LaY5Bi6 [No. 12], uniaxial strain ∥ [100]: -2.4% by BEEF-vdW → DOS near E_F (about ±0.4 eV) 0.177 states/eV per atom
In2GaB2N5 [No. 8] by PET-MAD-S 1.6 (machine-learned potential) → lowest optical phonon frequency at Γ (imaginary shown as negative) 70.92 cm-1
α-Ta2C [P-3m1], -3% biaxial strain in the (10-10) plane by HSE06 hybrid DFT → computed E_gap 0.00 eV; vs experimental value: unstrained Ta2C (P-3m1): band gap 0 eV (a metal, no gap)
NbCu2Co [No. 123] by HSE06 hybrid DFT (remark: doubtful: the cell is unstable against strain in DFT) → elastic tensor component C11 205.2 GPa, elastic tensor component C12 272.9 GPa, elastic tensor component C13 109.6 GPa, elastic tensor component C33 241.0 GPa, elastic tensor component C44 40.71 GPa